Calculated properties

[HSE06 on r2SCAN geometries] reduced-density amorphous InGaZnO4 (ρ = 5.24 g cm⁻³), In atom (bonded to 5 O; 3.12 Å from the defect) at an O vacancy (charge +2; the missing O was bonded to 1 In, 1 Ga and 1 Zn; nearest metals In at 2.5 Å, Zn at 2.7 Å, Ga at 2.8 Å, Zn at 3.0 Å and In at 3.1 Å) (remark: such values missed their lab check, which had only other elements; a learned potential made the glass): quadrupole coupling C_Q of ¹¹⁵In = 183 MHz